Calculated properties

r2SCAN meta-GGA predicts that an O atom (bonded to 2 In, 1 Ga and 1 Zn at 1.89 to 2.28 Å) in a-InGaZnO$_4$ model prepared by cooling at 270 K/ps (quenched structure 5, no defects) (remark: such values missed their lab check; a learned potential made the glass) has an electric quadrupole coupling constant C_Q of the O-17 nucleus of -1.46 MHz and a quadrupole asymmetry parameter η of 0.45.